Computed values

1. CF3C(O)CCOH* dissociation to CF3C(O)CCO* + H* at the (100) surface of rhodium: rev-vdW-DF2 O-H distance in the transition state (breaking bond) 1.43 Å, magnitude of the transition state's imaginary frequency (rigid slab) 1473 cm-1, net Bader charge on the adsorbate in the transition state -0.89 e, zero-point correction to the forward barrier -0.22 eV
2. elementary step acac* + H2O* -> Hacac* + OH* on the Ir(100) surface, Hacac: acetylacetone (enol), acac: acetylacetonate: rev-vdW-DF2 O-H distance in the transition state (breaking bond) 1.16 Å, O-H distance in the transition state (forming bond) 1.32 Å, magnitude of the transition state's imaginary frequency (rigid slab) 661 cm-1, net Bader charge on the adsorbate in the transition state -0.97 e, zero-point correction to the forward barrier -0.11 eV
3. dissociation of adsorbed CH3OH into adsorbed CH3O and H on N(CH3)2-precovered Mo(321) (3.6 N(CH3)2 per nm²), 1.11 nm² surface supercell: rev-vdW-DF2 O-H distance in the transition state (breaking bond) 1.16 Å, magnitude of the transition state's imaginary frequency (rigid slab) 957 cm-1, net Bader charge on the adsorbate in the transition state -0.37 e, zero-point correction to the forward barrier -0.16 eV